{"formula": "Cu3GaSc2O6", "sg": "No. 12", "xc": "PBEsol0", "remark": "doubtful: it includes the strain energy of another functional's geometry", "energy of mixing ΔE_mix (reference states: ScCuO2 and GaCuO2, both in space group R-3m) [meV/atom]": 27.41}